Within r²SCAN+rVV10, Pca2₁ HfO2 with La on 6.25% and Ta on 6.25% of the cation sites ((001) film at +2% biaxial strain, one quasi-random Hf28La2Ta2O64 cell, uniform polarization reversal through the tetragonal structure) (remark: the tetragonal structure is no minimum here, so the path may pass by others) is found to have a mean anion travel with respect to the cation sublattice of 0.507 angstrom and an effective charge of an anion over its travel of -1.86 e.